Simulation summary

Compound, Case, Method, Remark, "Core-level N 1s binding energy (from the vacuum level of the adsorbate-free surface, calibrated to one measured line) [eV]", Core-level N 1s binding-energy shift (relative to the substrate's own line) [eV]
adsorbate-free β-Si3N4(0001), "surface N atom (bonded to 2 Si, and to Ti of the adsorbate; 0.3 Å below the adsorbate-free surface's top heavy atom; N-Si 1.70 to 1.75 Å, N-adsorbate Ti 2.13 Å; one of 2 alike) beside reacted Ti(NMe2)4 (split into C6H18N3Ti (on N and Si) and C2H6N (on Si)), surface coverage 0.67 nm⁻²", HSE06 ΔSCF on r²SCAN+rVV10 geometries, "its lab check passed, but had no case like this; the surface is metastable, as it has a lower form; other products may be lower", 402.19, -0.47